Calculated properties

Task: estimate the mBEEF result for V₄Mn₅O₁₂ (C2/c, No. 15).
Answer: net magnetic moment μ 1.48 μB per atom